- GeB4O7 (Pmn21): r2SCAN meta-GGA highest LO frequency of the IR-active modes 1361 cm⁻¹
- Cd2TeSe (P-4m2, tetragonal): r2SCAN and r2SCAN+rVV10 highest LO frequency of the IR-active modes 191 cm⁻¹ [measured: CdSe0.5Te0.5 (alloy, wurtzite, P63mc): zone-centre LO phonon = 157 cm⁻¹ (single crystal, 300 K, CdTe-like mode, average of A1 and E1, far-infrared reflectivity)]
- BaMgO2 (Cmcm, orthorhombic): r2SCAN meta-GGA highest LO frequency of the IR-active modes 699 cm⁻¹
- PtGaTaO6 (P42nm): r2SCAN meta-GGA highest LO frequency of the IR-active modes 828 cm⁻¹
- Sr3P6O6N8 (P-3, trigonal): r2SCAN meta-GGA highest LO frequency of the IR-active modes 1273 cm⁻¹
- NaCl-type MgSe: r2SCAN meta-GGA highest LO frequency of the IR-active modes 314 cm⁻¹
- ZnIn2Se4 (P-42m): r2SCAN and r2SCAN+rVV10 highest LO frequency of the IR-active modes 241 cm⁻¹
- AgNiF3 (Cmcm, orthorhombic): r2SCAN+U and HSE06 highest LO frequency of the IR-active modes 534 cm⁻¹
- Nd2O2(O2) (C2/m): r2SCAN meta-GGA highest LO frequency of the IR-active modes 559 cm⁻¹
- Mg2GaSbO6 (R3, rhombohedral): r2SCAN meta-GGA highest LO frequency of the IR-active modes 753 cm⁻¹
- SnSbO4 (Cmmm, orthorhombic): r2SCAN meta-GGA highest LO frequency of the IR-active modes 710 cm⁻¹
- β-CrAsO4: r2SCAN+U and HSE06 highest LO frequency of the IR-active modes 952 cm⁻¹
- VOF3 (P2_1/c, monoclinic): r2SCAN and r2SCAN+rVV10 highest LO frequency of the IR-active modes 1148 cm⁻¹
- Sr2Cr2OSe2F2 (I4/mmm, tetragonal): r2SCAN+U and HSE06 highest LO frequency of the IR-active modes 523 cm⁻¹
- Ba2Ag2TeSF2 (P4mm, tetragonal): r2SCAN meta-GGA highest LO frequency of the IR-active modes 333 cm⁻¹
- Ba3Cu2Sc2O5S2 (I4/mmm, tetragonal): r2SCAN meta-GGA highest LO frequency of the IR-active modes 770 cm⁻¹
- La2(SO4)3 (C2/c, monoclinic): r2SCAN meta-GGA highest LO frequency of the IR-active modes 1309 cm⁻¹
- Ca3PN (Pm-3m, cubic): r2SCAN meta-GGA highest LO frequency of the IR-active modes 498 cm⁻¹
- Ba3SrMg2Te2O12 (R3m, rhombohedral): r2SCAN meta-GGA highest LO frequency of the IR-active modes 747 cm⁻¹
- Lu6IrO12 (R-3, rhombohedral): r2SCAN and HSE06 highest LO frequency of the IR-active modes 695 cm⁻¹
- BaCo2(PO4)2 (P2_1/c, monoclinic): r2SCAN+U and HSE06 highest LO frequency of the IR-active modes 1157 cm⁻¹
- FeV2O4 (I4_1/a, tetragonal): r2SCAN+U and HSE06 highest LO frequency of the IR-active modes 705 cm⁻¹
- RbCO2N4 (C2/c, monoclinic): r2SCAN meta-GGA highest LO frequency of the IR-active modes 1470 cm⁻¹
- Na2ZnO2 (P2_1/c, monoclinic): r2SCAN meta-GGA highest LO frequency of the IR-active modes 595 cm⁻¹
- Ti2Ru3As2 (R3m, rhombohedral): r2SCAN meta-GGA highest LO frequency of the IR-active modes 332 cm⁻¹
- cotunnite-type ThS2: r2SCAN meta-GGA highest LO frequency of the IR-active modes 343 cm⁻¹
- Ga4Se3S (P63mc): r2SCAN and r2SCAN+rVV10 highest LO frequency of the IR-active modes 334 cm⁻¹
- AgAlSiSe4 (I-4): r2SCAN and r2SCAN+rVV10 highest LO frequency of the IR-active modes 436 cm⁻¹
- Mg3ZnO4 (R-3m, rhombohedral): r2SCAN meta-GGA highest LO frequency of the IR-active modes 701 cm⁻¹
- CaRuF6 (R-3, rhombohedral): r2SCAN and HSE06 highest LO frequency of the IR-active modes 677 cm⁻¹
- Na2CoS2 (Ibam): r2SCAN and HSE06 highest LO frequency of the IR-active modes 346 cm⁻¹
- K2GeF6 (P6_3mc, hexagonal): r2SCAN meta-GGA highest LO frequency of the IR-active modes 641 cm⁻¹